Formula & Space group & Theory & Result \\
\hline
Mn3B2 & P4/mbm & PET-OMat-S (machine-learned potential) & GH 156.5 GPa; VRH-averaged elastic modulus E 381.5 GPa; stiffness matrix element C11 412.7 GPa; stiffness matrix element C12 107.8 GPa; stiffness matrix element C13 160.7 GPa; stiffness matrix element C33 355.2 GPa \\
YSc5Ga2O2 & Amm2 & MACE-MPA-0 (machine-learned potential) & GH 57.23 GPa; VRH-averaged elastic modulus E 142.2 GPa; maximum phonon frequency at Γ (simulation cell) 339.3 cm⁻¹; alloy formation enthalpy from the Cmcm parent compounds Y3GaO and Sc3GaO 20.03 meV per atom; Poisson's ratio (Voigt–Reuss–Hill average) 0.242; longitudinal sound velocity vl (polycrystalline) 6.066 km/s \\
Rb2In2As2O & C2/m & GGA-PBEsol & GH 17.59 GPa; VRH-averaged elastic modulus E 43.59 GPa; Poisson's ratio (Voigt–Reuss–Hill average) 0.239; longitudinal sound velocity vl (polycrystalline) 3.217 km/s; aggregate shear-wave velocity VS 1.884 km/s; Debye temperature (elastic) 207.0 K \\
Zr3Rh2PdAlIn2 & Amm2 & MACE-MPA-0 (machine-learned potential) & GH 39.49 GPa; VRH-averaged elastic modulus E 105.8 GPa; Poisson's ratio (Voigt–Reuss–Hill average) 0.340; longitudinal sound velocity vl (polycrystalline) 4.438 km/s; aggregate shear-wave velocity VS 2.187 km/s; Debye temperature (elastic) 274.8 K \\
In6PAs5 & R3 & PET-OMAD-S+D3(BJ) (machine-learned potential) & GH 24.94 GPa; VRH-averaged elastic modulus E 65.80 GPa; stiffness matrix element C11 95.27 GPa; stiffness matrix element C12 48.11 GPa; stiffness matrix element C13 36.85 GPa; stiffness matrix element C33 111.7 GPa \\
ordered Cd0.8Hg0.2S0.8Te0.2 & Imm2 & PET-OMat-S (machine-learned potential) & GH 15.50 GPa; VRH-averaged elastic modulus E 41.97 GPa; Poisson's ratio (Voigt–Reuss–Hill average) 0.354; longitudinal sound velocity vl (polycrystalline) 3.585 km/s; aggregate shear-wave velocity VS 1.704 km/s; Debye temperature (elastic) 187.5 K \\
LaRhPdP2 & P4/nmm & PET-OMAD-S (machine-learned potential) & GH 52.05 GPa; VRH-averaged elastic modulus E 139.1 GPa; stiffness matrix element C11 201.0 GPa; stiffness matrix element C12 115.7 GPa; stiffness matrix element C13 101.7 GPa; stiffness matrix element C33 238.2 GPa \\
Ba2Ag5BiS6 & C2/m & GGA-PBEsol & GH 22.16 GPa; VRH-averaged elastic modulus E 59.25 GPa; Poisson's ratio (Voigt–Reuss–Hill average) 0.337 \\
ZrAg5 & P4/mmm & EAM (force field) & GH 25.66 GPa; VRH-averaged elastic modulus E 70.87 GPa; stiffness matrix element C11 129.6 GPa; stiffness matrix element C12 67.05 GPa; stiffness matrix element C13 96.65 GPa; stiffness matrix element C33 119.5 GPa \\
ordered CdSn0.25Ge0.75As2 & C2 & PET-MAD-S 1.6 (machine-learned potential) & GH 27.49 GPa; VRH-averaged elastic modulus E 71.40 GPa; maximum phonon frequency at Γ (simulation cell) 256.7 cm⁻¹; alloy formation enthalpy from the I-42d parent compounds CdSnAs2 and CdGeAs2 5.569 meV per atom; Poisson's ratio (Voigt–Reuss–Hill average) 0.298; longitudinal sound velocity vl (polycrystalline) 4.163 km/s \\
Cd2HgZn3Te6 & P31m & MACE-MPA-0 (machine-learned potential) & GH 15.65 GPa; VRH-averaged elastic modulus E 41.45 GPa; maximum phonon frequency at Γ (simulation cell) 155.6 cm⁻¹; alloy formation enthalpy from the P3m1 parent compounds CdZnTe2 and HgZnTe2 0.263 meV per atom; Poisson's ratio (Voigt–Reuss–Hill average) 0.324; longitudinal sound velocity vl (polycrystalline) 3.229 km/s \\
AlGaPbBr6 & R3 & rev-vdW-DF2 & GH 4.92 GPa; VRH-averaged elastic modulus E 12.68 GPa; stiffness matrix element C11 21.10 GPa; stiffness matrix element C12 7.04 GPa; stiffness matrix element C13 3.84 GPa; stiffness matrix element C33 18.81 GPa \\
Ag6Cu & R-3m & PET-MAD-S 1.6 (machine-learned potential) & GH 33.48 GPa; VRH-averaged elastic modulus E 89.68 GPa; stiffness matrix element C11 148.8 GPa; stiffness matrix element C12 71.99 GPa; stiffness matrix element C13 60.19 GPa; stiffness matrix element C33 154.1 GPa \\
Mg4In2AsPN8 & Pm & PET-OMat-S (machine-learned potential) & GH 74.40 GPa; VRH-averaged elastic modulus E 188.1 GPa; maximum phonon frequency at Γ (simulation cell) 848.8 cm⁻¹; alloy formation enthalpy from the Pmn21 parent compounds Mg2InPN4 and Mg2InAsN4 4.415 meV per atom; Poisson's ratio (Voigt–Reuss–Hill average) 0.264; longitudinal sound velocity vl (polycrystalline) 7.218 km/s \\
Mg4La2PtCu & Amm2 & PET-OMat-S (machine-learned potential) & GH 25.04 GPa; VRH-averaged elastic modulus E 64.85 GPa; Poisson's ratio (Voigt–Reuss–Hill average) 0.295; longitudinal sound velocity vl (polycrystalline) 3.922 km/s; aggregate shear-wave velocity VS 2.116 km/s; Debye temperature (elastic) 245.4 K \\
MnCo5 & P4/mmm & MEAM (force field) & GH 76.40 GPa; VRH-averaged elastic modulus E 201.9 GPa; stiffness matrix element C11 309.4 GPa; stiffness matrix element C12 108.5 GPa; stiffness matrix element C13 151.6 GPa; stiffness matrix element C33 253.4 GPa \\
HfSn7B4N4 & Cm & PET-OMat-S (machine-learned potential) & GH 21.81 GPa; VRH-averaged elastic modulus E 54.68 GPa; maximum phonon frequency at Γ (simulation cell) 1405 cm⁻¹; Poisson's ratio (Voigt–Reuss–Hill average) 0.254; longitudinal sound velocity vl (polycrystalline) 3.147 km/s; aggregate shear-wave velocity VS 1.808 km/s \\
BaW3Se3 & P63/m & PET-MAD-S 1.6 (machine-learned potential) & GH 29.55 GPa; VRH-averaged elastic modulus E 74.95 GPa; stiffness matrix element C11 70.66 GPa; stiffness matrix element C12 34.43 GPa; stiffness matrix element C13 31.97 GPa; stiffness matrix element C33 181.8 GPa \\
ordered Cs0.5K0.5NaTe & P-3m1 & MACE-MPA-0 (machine-learned potential) & GH 9.55 GPa; VRH-averaged elastic modulus E 23.22 GPa; stiffness matrix element C11 31.83 GPa; stiffness matrix element C12 9.50 GPa; stiffness matrix element C13 6.76 GPa; stiffness matrix element C33 18.34 GPa \\
Sc4IrCu2Al & R-3m & PET-MAD-S 1.6 (machine-learned potential) & GH 44.11 GPa; VRH-averaged elastic modulus E 113.7 GPa; stiffness matrix element C11 150.3 GPa; stiffness matrix element C12 68.52 GPa; stiffness matrix element C13 48.72 GPa; stiffness matrix element C33 177.5 GPa \\
RuRh3 & I4/mmm & PET-OMat-S (machine-learned potential) & GH 153.4 GPa; VRH-averaged elastic modulus E 384.2 GPa; stiffness matrix element C11 407.3 GPa; stiffness matrix element C12 183.9 GPa; stiffness matrix element C13 183.7 GPa; stiffness matrix element C33 405.6 GPa \\
BaSrRu2O6 & P63/mmc & SevenNet-l3i5 (machine-learned potential) & GH 46.57 GPa; VRH-averaged elastic modulus E 123.7 GPa; stiffness matrix element C11 183.2 GPa; stiffness matrix element C12 88.15 GPa; stiffness matrix element C13 82.24 GPa; stiffness matrix element C33 212.0 GPa \\
FeCo3Ni2 & C2/m & PET-OMat-S (machine-learned potential) & GH 82.03 GPa; VRH-averaged elastic modulus E 213.6 GPa; Poisson's ratio (Voigt–Reuss–Hill average) 0.302; longitudinal sound velocity vl (polycrystalline) 5.720 km/s; aggregate shear-wave velocity VS 3.047 km/s; Debye temperature (elastic) 456.2 K \\
Pd2Au8InSn & P-1 & PET-OMat-S (machine-learned potential) & GH 18.07 GPa; VRH-averaged elastic modulus E 51.64 GPa; maximum phonon frequency at Γ (simulation cell) 136.0 cm⁻¹; alloy formation enthalpy from the C2/m parent compounds PdAu4In and PdAu4Sn 0.181 meV per atom; Poisson's ratio (Voigt–Reuss–Hill average) 0.429; longitudinal sound velocity vl (polycrystalline) 3.077 km/s \\
LaNi2In & R-3m & SevenNet-0 (machine-learned potential) & GH 24.39 GPa; VRH-averaged elastic modulus E 65.46 GPa; stiffness matrix element C11 124.5 GPa; stiffness matrix element C12 69.30 GPa; stiffness matrix element C13 45.80 GPa; stiffness matrix element C33 79.17 GPa \\
CrRu6Pd2 & Immm & MACE-MPA-0 (machine-learned potential) & GH 142.6 GPa; VRH-averaged elastic modulus E 360.3 GPa; maximum phonon frequency at Γ (simulation cell) 193.0 cm⁻¹; alloy formation enthalpy from the I4/mmm parent compounds CrRu8 and CrPd8 40.01 meV per atom; Poisson's ratio (Voigt–Reuss–Hill average) 0.264; longitudinal sound velocity vl (polycrystalline) 6.242 km/s \\
Ca2RuRhO6 & C2/m & SevenNet-0 (machine-learned potential) & GH 58.26 GPa; VRH-averaged elastic modulus E 153.6 GPa; Poisson's ratio (Voigt–Reuss–Hill average) 0.318; longitudinal sound velocity vl (polycrystalline) 6.311 km/s; aggregate shear-wave velocity VS 3.258 km/s; Debye temperature (elastic) 481.1 K \\
BiNO4 & Aem2 & MACE-MPA-0+D3(BJ) (machine-learned potential) & GH 18.06 GPa; VRH-averaged elastic modulus E 46.62 GPa; Poisson's ratio (Voigt–Reuss–Hill average) 0.291 \\
ordered ZnAl0.25In0.75NO & P1 & MACE-MPA-0 (machine-learned potential) & GH 45.63 GPa; VRH-averaged elastic modulus E 120.3 GPa; maximum phonon frequency at Γ (simulation cell) 659.9 cm⁻¹; alloy formation enthalpy from the Pca21 parent compounds ZnAlNO and ZnInNO 14.01 meV per atom; Poisson's ratio (Voigt–Reuss–Hill average) 0.318; longitudinal sound velocity vl (polycrystalline) 5.429 km/s \\
Zr2PtGa2 & P4/mbm & MACE-MPA-0 (machine-learned potential) & GH 67.25 GPa; VRH-averaged elastic modulus E 172.5 GPa; stiffness matrix element C11 188.8 GPa; stiffness matrix element C12 110.8 GPa; stiffness matrix element C13 101.7 GPa; stiffness matrix element C33 185.0 GPa \\
Nb2W6Mo3 & C2/m & PET-OMAD-S (machine-learned potential) & GH 95.93 GPa; VRH-averaged elastic modulus E 255.8 GPa; Poisson's ratio (Voigt–Reuss–Hill average) 0.333; longitudinal sound velocity vl (polycrystalline) 5.062 km/s; aggregate shear-wave velocity VS 2.531 km/s; Debye temperature (elastic) 336.2 K \\
Rh2In3 & P-3m1 & PET-OMAD-S (machine-learned potential) & GH 46.83 GPa; VRH-averaged elastic modulus E 124.7 GPa; stiffness matrix element C11 184.2 GPa; stiffness matrix element C12 97.47 GPa; stiffness matrix element C13 80.01 GPa; stiffness matrix element C33 229.1 GPa \\